1. KS3 (No. 5): LDA directionally averaged hole effective mass (harmonic mean) 1.632 m_0
2. SiGe (P3m1): r²SCAN directionally averaged hole effective mass (harmonic mean) 0.193 m_0